- silicon (100) surface in the 2×1 reconstruction with one hydrogen atom at each end of every dimer, etch step (*Si)2(*SiH)SiH + F2(g) → (*Si)(*SiH)SiHF + *SiF (F2 breaking the Si-Si back bond; doped with P; P in place of a subsurface Si, two bonds from the site), periodic slab with a lateral area of 1.18 nm²: r2SCAN+rVV10 (remark: for very heavy doping, and the dopant's effect is uncertain by about 0.1 eV; its k-points omit Γ, so the gap may be too wide) highest occupied energy level of the slab relative to vacuum after the reaction step and removal of any gaseous product -3.88 eV, E_LUMO − E_vac of the slab (after the step, any gaseous product desorbed) -3.76 eV